single N adatom on the Au(100) surface by r2SCAN+rVV10 => d_min(adatom–Au) at the lowest-energy adsorption site 2.02 Å, height above the topmost atom of the clean surface at the most stable adsorption site 0.92 Å, Bader charge at the preferred adsorption site -0.69 e, Hirshfeld spin moment (absolute value) of the adsorbed atom at its global-minimum adsorption site 0.00 μ_B
OsO₄ + N₂H₄ → OsO₃(NH₂NH)(OH) (addition, gas phase) by transition-state theory with Eckart tunneling on ωB97M-V//ωB97X-D3(BJ) (remark: not checked against measurements; part of the path wasn't followed, so the barrier may be higher; may be far slower at low pressure) => common logarithm of the high-pressure limiting rate coefficient in cm³ molecule⁻¹ s⁻¹ at 100 °C -28.7, common logarithm of the high-pressure limiting rate coefficient in cm³ molecule⁻¹ s⁻¹ at 200 °C -25.6, common logarithm of the high-pressure limiting rate coefficient in cm³ molecule⁻¹ s⁻¹ at 300 °C -23.4, common logarithm of the high-pressure limiting rate coefficient in cm³ molecule⁻¹ s⁻¹ at 400 °C -21.9
GaN with dual cation substitution by Ca (16.7%) and Si (16.7%) in the layered-hexagonal (h-BN-type) phase, layers held planar, ε_xx = ε_yy = -2% referred to the wurtzite phase's (0001) plane, one SQS realization, Ga₃₂Ca₈Si₈N₄₈ by r2SCAN+rVV10 (remark: the same calculation in HSE06 missed its lab check) => computed bandgap energy (counting any defect levels) 1.06 eV
single interstitial Pt atom in a-Si₃N₄, -1 charge state, Fermi level at the middle of the gap, averaged over supercells using the most stable site in each by PBEsol on r2SCAN geometries (remark: not checked against measurements; a learned potential made the glass; the guest binds to a flaw of the glass in some cells; charge or spin leaves the guest in some cells; the glass settled further in some cells) => insertion energy relative to bulk Pt 1.99 eV, dissolution energy with respect to a free Pt atom -4.42 eV
Ta–N hydrolysis step in wet etching of surface-oxidized tantalum nitride by pure water (TaO(OH)₂-NHTaO(OH)₂ cluster), hydrolytic cleavage in neat water with 3 additional explicit waters by ωB97M-V/C-PCM//B3LYP-D4 (remark: this method missed its lab check; the metal has fewer neighbors than in many solids, so may react far more easily than its film; the metal may hold too few waters; ωB97M-V's barriers on metals are below measured ones; forms with a further bridge, which can be much lower, were left out) => ΔG‡ at 25 °C (maximum rise in G from the reactants or any prior minimum) 56.0 kJ mol⁻¹, log10(k_Eyring/s⁻¹) per bond at 25 °C in pure water 3.0
CoFe (equiatomic iron-cobalt) (Pm3̄m), sheared along [001] on (110), cell otherwise free to relax by PBEsol (remark: past the first instability in PBEsol) => total magnetic moment per 2-atom cell at 21% shear strain 4.49 μ_B, total magnetic moment per 2-atom cell at 24.5% shear strain 4.48 μ_B, total magnetic moment per 2-atom cell at 28% shear strain 4.46 μ_B, total magnetic moment per 2-atom cell at 31.5% shear strain 4.41 μ_B
zinc-blende GaAs (F-43m), Mg on Ga's site next to interstitial H, in its lowest form at each charge by HSE06 (remark: the pair may not be bound) => ε(0/-2) − E_VBM at ΔV/V = -1.5% (hydrostatic) 1.287 eV, CTL (0/-2) from the valence band edge at -1% strain, [110] uniaxial loading, most favourable orientation 1.241 eV
non-crystalline LaAlO₃, reaction Al-O + H2O → Al-OH + H-O of one molecule with one Al-O bond, average of 3 typical bonds by r2SCAN on r2SCAN+rVV10 geometries (remark: barely checked against measurements; a learned potential made the glass; probably about 0.2 eV too low, to judge by coupled cluster on molecules; the search is unsure in glasses with a metal; many such bonds gave no path; at some sites the attacked bond doesn't fully break) => TS energy (relative to the isolated molecule and bare glass) 1.33 eV
aqueous conversion of [Bi(C2H7O7P2)(H2O)7]²⁺ (dodecahedral, singlet, ligand bound by 1 phosphoryl O, protonated at alcohol O and phosphoryl O ×3) to [Bi(C2H7O7P2)(H2O)5]²⁺ (capped trigonal prismatic, singlet, ligand bound by 2 phosphoryl O, protonated at alcohol O and phosphoryl O ×3), balanced by liquid water; ligand, in any protonation state: 1-hydroxyethane-1,1-diphosphonate by LC-ωPBE-D3(BJ)/SMD//B3LYP-D4 with no outer waters (remark: not checked against measurements) => standard ΔG at 25 °C -11.0 kJ mol⁻¹
2H-WSe2 (P63/mmc), Ta on W's site next to interstitial H, 2H polytype, at the measured lattice, charge 0, atom: Se with 2 W at 2.54 Å and 1 Ta at 2.55 Å, 2.5 Å from the defect by HSE06 ΔSCF on r2SCAN geometries (remark: such values missed their lab check, which had only other elements) => E_B(Se 3d) − E_B(Se 3d, perfect crystal) -0.23 eV
Mo (Im-3m), Cl-Cl pair (Cl on Mo's site), 108-site supercell, 4.46 Å apart, on lattice sites 4.46 Å apart, sharing no host neighbours by r2SCAN => largest of the 2 distinct Cl off-site displacements 0.53 Å
4H-silicon carbide, F–Si defect pair (F_C–Si_C), 4H, q = 0, C1 defect symmetry by HSE06 at r2SCAN's lattice => F–Si bond length at the defect 1.628 Å
α-cristobalite SiO₂(101) surface with 4.9 single silanol groups per nm², band of the Si-O stretch of OH bonded to Si (mixed with the bend of OH bonded to Si; motion of the slab's own bonds; the lower in wavenumber of 2 such; 2 modes per cell) at the reacting site before the step O-SiMe3* + SiH2Cl2 → O-SiH2Cl* + SiMe3Cl (earlier: SiMe3(NMe2) binds at O-H and loses NMe2 as HNMe2), cell area 1.6 nm² by r2SCAN+rVV10 => average length of the stretching bonds 1.631 Å, Cartesian interatomic force constant along the bond 26.1 eV/Å², weight of the assigned motion in the band 55 %
gas-phase ion-pair formation e⁻ + PMe2(SiMe3) → PMe(SiMe3)⁺ (rearranged) + CH3⁻ + e⁻ by B2GP-PLYP-D3(BJ)//ωB97X-D3(BJ) (remark: not checked against measurements) => thermochemical threshold at 0 K 10.02 eV
wet chemical oxidation of the Si-Ge bond in SiGe (cluster model Si(GeH₃)(OH)₂-GeH₃) by HO₂⁻ in water, microsolvated by 2 additional H2O, c(etchant) = 1 mol/L, oxidation in multiple steps by ωB97M-V/SMD//B3LYP-D4 (remark: this method missed its lab check; no saddle was found, so a constrained structure stands in for it) => ΔG_TS1 relative to the sum of the isolated reactants (Si–O bond making, T = 25 °C) 24.9 kJ mol⁻¹
diamond cubic silicon (Fd3̄m), S–Sn defect pair (S_Si–Sn_Si), charge +1, spin 1/2, about C3v symmetry, nucleus: Si with 4 Si at 2.35 to 2.36 Å, 3.86 Å from the atom with the most spin, mean of 3 alike by HSE06 (remark: probably depends on the cell's size) => net spin within the atom's Voronoi cell 0.007 electrons, spin-up minus spin-down s occupation in the atom's PAW sphere 0.001 electrons, net p-electron spin within the atom's projector augmented-wave sphere 0.001 electrons
isolated Ag adatom at the B-type step (triangular microfacet) on Pd(111) by transition-state theory on r2SCAN+rVV10 with PBEsol's prefactor (remark: this method missed its lab check on barriers; the slab's magnetism may be an artefact; the prefactor is assumed, and may be tenfold off) => rate constant k(25 °C) per path for descent of the step by the exchange mechanism 180000 s⁻¹, rate constant k(100 °C) per path for descent of the step by the exchange mechanism 4.3e+06 s⁻¹, rate constant k(250 °C) per path for descent of the step by the exchange mechanism 1.6e+08 s⁻¹, rate constant k(400 °C) per path for descent of the step by the exchange mechanism 1.2e+09 s⁻¹
amorphous In-Ga mixed oxide with a molar In-to-Ga ratio of 1:1, In atom (with a share of the trapped electrons; neighbours O at 2.20, 2.27, 2.37 and 2.40 Å; nearest metal Ga at 3.19 Å; 1.95 Å from the defect) at an O vacancy (charge 0; the missing O was bonded to 2 In and 2 Ga; nearest metals In at 2.0 Å, Ga at 2.0 Å, Ga at 2.4 Å, In at 2.9 Å and In at 3.4 Å) by LAK ΔSCF on r2SCAN geometries (remark: not checked against measurements; a learned potential made the glass) => In 3d chemical shift in binding energy, referenced to the average of all In sites in the defect-free film -0.50 eV
bare Cu(111) slab, Cl atom (bonded to C; one of 2 alike) of intact adsorbed CCl4, θ = 1.14 nm⁻² by r2SCAN ΔSCF on r2SCAN+rVV10 geometries (remark: its lab check passed, but had no case like this; at best metastable, as a reacted form is lower; a charge-transfer final state, so the main line may lie higher) => Cl 2p3/2 binding energy (referenced to the Fermi level, calibrated to one measured line) 200.05 eV
CH₃N(CH₂)NH(ads) → CH₃N(CH)NH(ads) + H(ads) on the Pt(111) surface by RPBE//rev-vdW-DF2 => transition-state energy relative to the adsorbed reactant 0.28 eV
AlOs (Pm3̄m), substitutional Be impurity at the Os site, chemical potentials bounded by the elemental phases or spontaneous vacancy formation, competing compounds not considered by PBEsol on r2SCAN geometries (remark: not checked against measurements) => dissolution energy of Be from bulk Be (Os-rich) 0.72 eV, dissolution energy of Be from bulk Be (Al-rich) 0.01 eV
amorphous In-Ga mixed oxide with a molar In-to-Ga ratio of 2:1, O atom (bonded to 2 In and 1 Ga at 1.90 to 2.11 Å), pristine, quenched model 6 by r2SCAN (remark: such values missed their lab check; a learned potential made the glass) => oxygen-17 quadrupolar coupling C_Q 3.89 MHz, η (EFG) 0.46
amorphous Ga-Zn oxide (Ga:Zn = 1:2), O atom (neighbours Ga at 1.87 Å (which has 4 O), Zn at 1.94 Å (4 O), Zn at 2.02 Å (4 O), Zn at 2.06 Å (4 O)), defect-free, quenched sample 6, 1 eV broadening, energy scale calibrated to ZnO's measured peak by r2SCAN with half a core hole (remark: not checked against measurements; a learned potential made the glass) => O K-edge XANES peak height (absolute cross section, peak 1 of 3) 1.15 Mb, maximum cross-section σ_max of O K-edge absorption peak 2 of 3 1.43 Mb, oxygen K-edge X-ray absorption cross section at peak 3 of 3 0.44 Mb
HfSiO₄ (hafnium silicate) (I4₁/amd), substitutional vanadium impurity at the Hf site, charge 0, spin 1/2, about D2d symmetry, nucleus: O with 1 Si at 1.62 Å and 2 Hf at 2.12 to 2.26 Å, 4.04 Å from the atom with the most spin, mean of 8 alike by DD-PBE0 on HSE06 geometries (remark: the sign means little, as η is near 1) => C_Q(¹⁷O) -2.84 MHz